DFT results

## wurtzite GaN [P63mc], Pb on Ga's site, in its lowest form at each charge
r²SCAN results
remark: not checked against measurements
defect relaxation volume for q = 0: 14.0 Å³
rate of change of formation energy with (001) in-plane biaxial tensile strain at charge 0: -249 meV/%
formation energy change per unit tensile strain under [100] uniaxial stress, defect charge 0: -84 meV/%

## cubic Mo [Im-3m, cubic], substitutional zinc
r²SCAN results
point-defect relaxation volume from a 216-site supercell calculation: -1.8 Å³
nearest defect atom–Mo distance: 2.76 angstrom
net atomic charge of the Zn defect atom from Bader analysis: -0.14 e

## O vacancy with 2 La in place of 2 Hf beside it near the interface of monoclinic HfO2(001) on amorphous SiO2, distance to interface 1 = 0.7 Å, in m-HfO2
HSE06 results
remark: one site in one model
M_tot (spin) for charge state -3: 1 Bohr magnetons
largest Hirshfeld atomic magnetic moment, on La, in charge state -3: 0.42 Bohr magnetons

## the reaction SiHCl3* → SiCl3* + H* on Si/Ti-terminated C54-TiSi2(131) (axes a < b < c)
rev-vdW-DF2 results
remark: not checked against measurements
ΔE_rxn (species adsorbed separately): -1.33 eV

## β-Si3N4(0001), surface coverage 6.0 NH2 nm⁻² and 6.0 NH nm⁻², reaction N-SiH2I* + NH3 → N-SiH2(NH2)* + HI (co-reactant's ligand exchange; following N-H* + SiH2I2 → N-SiH2I* + HI; the grafted Si is bonded to one NH of the surface), 1.50 nm² surface cell
RPBE//r2SCAN+rVV10 results
remark: r2SCAN+rVV10 missed its lab check on barriers
energy barrier measured from the adsorbed state: 0.46 eV
transition-state energy relative to the separated reactants: 0.46 eV
energy barrier of the reverse surface reaction, from adsorbed products: 0.35 eV
energetic span of the reaction path, desorption included (largest rise from any state to a later one): 0.51 eV

## otherwise H-passivated Si(001)-2×1 surface with non-rebonded SB steps, reaction SiH3CH3(g) → SiH3* + CH3* (dissociative adsorption) at two neighbouring atoms of a step's edge (bare Si and bare Si), 4.73 nm² surface cell
r2SCAN+rVV10 results
remark: not checked against measurements
pre-reaction adsorption energy, negative when bound: -0.27 eV
energy of the product relative to the separated reactants: -2.23 eV

## Lu2NiSn6 [Cmmm], r2SCAN structure, axes a < c < b
r2SCAN+SOC + Boltzmann transport with a constant mean free path results
remark: not checked against measurements
three-axis-averaged transverse orbital Δρ/ρ(0) at Bℓ = 100 T nm (ℓ the mean free path): 2.6 %
three-axis-averaged transverse orbital Δρ/ρ(0) at Bℓ = 1000 T nm (ℓ the mean free path): 76 %
orbital LMR at B × MFP = 100 T nm (mean of three axes): 1.2 %
orbital LMR at B × MFP = 1000 T nm (mean of three axes): 21 %

## gas-phase ion-pair formation e⁻ + ZrCl3(NHMe) → ZrCl2(NHMe)⁺ + Cl⁻ + e⁻
PBE0-D3(BJ)//ωB97X-D3(BJ) results
remark: not checked against measurements
Eth (thermochemical, 0 K): 8.34 eV

## monoclinic HfO2, titanium interstitial, charge +3, spin 1/2, about C1 symmetry, nucleus: O with 1 Ti at 1.95 Å and 3 Hf at 2.13 to 2.23 Å, 1.95 Å from the atom with the most spin
PBEsol on HSE06 geometries results
¹⁷O hyperfine coupling (Axx + Ayy + Azz)/3: -0.39 MHz
b(¹⁷O) in A∥ = a + 2b: -6.91 MHz
¹⁷O quadrupole coupling constant: -0.70 MHz
spin-up minus spin-down electron count in the atom's Voronoi cell: 0.050 electrons

## non-crystalline InGaZnO4, O vacancy (charge +1; the missing O was bonded to 2 In, 1 Ga and 1 Zn; nearest metals Zn at 2.2 Å, In at 2.3 Å, In at 2.3 Å, Ga at 2.5 Å and Zn at 3.3 Å)
LAK on r2SCAN geometries results
remark: not checked against measurements; a learned potential made the glass; the structure isn't a minimum in HSE06; it may ionize in a larger cell; this form is never the stable one in HSE06
standard deviation of the full EPR spectrum due to In, Ga and H hyperfine splittings: 491.8 mT
standard deviation of the complete electron paramagnetic resonance line shape from hyperfine coupling to all indium, gallium and hydrogen nuclei but the single largest contributor: 14.4 mT
spin participation ratio (as a fraction of a cell of about 170 atoms): 0.039

## α-cristobalite SiO2(101) with 4.9 single silanols per nm², C atom (in C9H24HfN3O3; bonded to 2 H, N and C; one of 2 alike) of the adsorbed product of the step O-Hf(NEtMe)3* + O3 → O-Hf(NEtMe)2(NMeCHMe-OOOH)* (earlier: Hf(NEtMe)4 binds at O-H and loses NEtMe as HNEtMe), coverage 0.61 per nm²
PBEsol ΔSCF on r2SCAN+rVV10 geometries results
remark: not checked against measurements; the product may have lower forms
C 1s binding energy shift relative to C bonded to 2 H, N and C in gas-phase Hf(NEtMe)4: -0.09 eV

## P21/c Hf0.5Zr0.5O2 with 12.5% of the cations replaced by Gd and 12.5% by Ta, fully relaxed Hf12Zr12Gd4Ta4O64 supercell, one special quasi-random structure
PBEsol results
remark: not checked against measurements
energy difference from the polar Pca2_1 phase, E − E(Pca2_1): -34.9 meV per formula unit

## V_O + S near the interface of a-SiO2 on a-InGaZnO4, distance from interface 1 into the amorphous InGaZnO4: 0.8 Å
TASK results
remark: one site in one model; a metastable level in HSE06; the glass itself may hold the carrier; the same calculation in HSE06 missed its lab check
+3/+2 CTL referenced to the VBM of amorphous InGaZnO4: 0.74 eV
+1/0 CTL referenced to the VBM of amorphous InGaZnO4: 0.28 eV

## NH3/TiN(100), N/Ti-terminated surface, surface cell area 1.07 nm²
harmonic free energies on optB88-vdW//rev-vdW-DF2 results
remark: not checked against measurements; rough, and ignores reactions
θeq(200 °C, 10 Pa NH3): 0.0 per nm²
θeq(300 °C, 10 Pa NH3): 0.0 per nm²
θeq(400 °C, 10 Pa NH3): 0.0 per nm²

## wurtzite ZnO [P63mc], interstitial Cl
r2SCAN with HSE06 band edges results
remark: a lower state may be missing; a charge may not be stable
ZPL for capture of a valence-band hole (initial charge state -1): 1.99 eV
dFC (hole capture, initial charge state -1): 0.67 eV
avg. phonon energy (h⁺ capture at q = -1): 35 meV
lower bound on the Huang–Rhys factor S for hole capture in charge state -1: 18.9
classical barrier for nonradiative hole capture in charge state -1: 0.65 eV
luminescence band width at 300 K for capture of a hole by the defect with charge -1: 0.47 eV

## intermediate in the aqueous cleavage of the Si-Si bond of Si(OH)-Si at a corner of a ten-atom cage cut from silicon and capped with H, as on a (111) face (a cluster model of silicon) by OH⁻, 3 further explicit waters, etchant at 1 mol/L, direct path with no adduct; at this point: with the bond broken and a new group on the center
B3LYP-D4/C-PCM results
r(Si–Si_leaving): 4.095 angstrom

## aqueous oxidation of the Si-C bond of Si(OSiH3)3-CH3 (a cluster model of a low-k organosilicate) by peracetic acid, stepwise oxidation mechanism, 3 additional explicit waters, etchant concentration 1 mol/L
r2SCAN-D4/SMD//B3LYP-D4 results
remark: this method missed its lab check; the change with temperature is unreliable
log10 of the Eyring rate constant per bond (s⁻¹) at 80 °C and 1 M etchant: -4.9

## RuAl [Pm-3m], Pd on Ru's site, rich limits set by the pure elements or spontaneous vacancies, ignoring other compounds
optB86b-vdW on r2SCAN geometries results
remark: not checked against measurements
Pd impurity formation energy in the Ru-rich limit, referenced to bulk Pd: -0.96 eV
Pd impurity formation energy in the Al-rich limit, referenced to bulk Pd: -2.22 eV

## Mo(NH)I4 adsorbed on the Mo/N-terminated (001) surface of β-Mo2N
optB88-vdW//rev-vdW-DF2 results
remark: the same calculation in rev-vdW-DF2 missed its lab check; a pose with a barely broken bond is lower; close to its periodic image, so may depend on the cell's size; some starts fell apart, so it may be short-lived
E_f (vs. Mo(s), HI(g), NH3(g), H2(g)): -7.79 eV

## rutile O2Sn [P4_2/mnm, tetragonal], nitrogen-on-oxygen substitution complexed with an oxygen vacancy defect, charge +2, spin 1/2, about C2v symmetry, nucleus: O with 3 Sn at 2.02 to 2.09 Å, 4.05 Å from the atom with the most spin, mean of 2 alike
r2SCAN on HSE06 geometries results
remark: in a test radical the isotropic part was over 25% off the all-electron value
¹⁷O hyperfine coupling (Axx + Ayy + Azz)/3: -0.64 MHz
b(¹⁷O) in A∥ = a + 2b: 0.20 MHz

## (0001)-oriented Ru with a (2×2) superstructure of hcp-bound O (one O per four surface Ru atoms), reaction aniline → C6H7N* (in which its C bonds to the surface's O), 1.01 nm² supercell
r2SCAN+rVV10 results
dTS(C–O) of the bond formed in the reaction: 1.79 angstrom
lower bound on the imaginary frequency of the transition state: 450 1/cm

## the reaction SiH3OH* → SiH2OH* + H* on Si-terminated Mo3Si(110)
RPBE//rev-vdW-DF2 results
remark: not checked against measurements
ΔE_rxn (species adsorbed separately): 0.28 eV

## a-In–Ga–Zn–O with cation ratio In:Ga:Zn = 5:1:3, O atom (bonded to 1 In and 3 Zn; 2.58 Å from the defect) at interstitial H (charge -1; as H on metal; nearest metals Zn at 1.7 Å, In at 1.9 Å, In at 2.9 Å, Zn at 3.1 Å and In at 3.5 Å)
r²SCAN results
remark: not checked against measurements; a learned potential made the glass; usually not the lowest form at this charge; includes a lasting rearrangement of the glass; without the cell's charged background, about 0.2 eV higher per unit of positive charge; with the core hole its sign may differ
initial-state contribution to the O 1s binding energy shift from the average over O atoms in the defect-free film: -0.16 eV
change in the atom's initial-state O 1s binding energy on introducing the defect: -0.06 eV

## antipolar orthorhombic (Pbca) ZrO2 with Sc on 6.25% of the cation sites and F on 3.12% of the anion sites, stress-free, one quasi-random Zr30Sc2O62F2 cell
r²SCAN results
remark: not checked against measurements
min(apc, bpc, cpc): 5.043 angstrom
bpc (apc ≤ bpc ≤ cpc): 5.102 angstrom
length of the longest pseudocubic cell edge: 5.265 angstrom